At the r²SCAN level, Nb$_6$FeRh (I4/mmm) shows an average volume per atom of 17 Å3/atom.
At the r²SCAN level, SrCa3Cu (P21/m) shows an average volume per atom of 39 Å3/atom.
At the r²SCAN level, Cu2MnAlSe4 (#82) shows an average volume per atom of 22 Å3/atom.
At the r2SCAN+rVV10 level, Na$_3$DyI$_6$ (C2) shows an average volume per atom of 37 Å3/atom.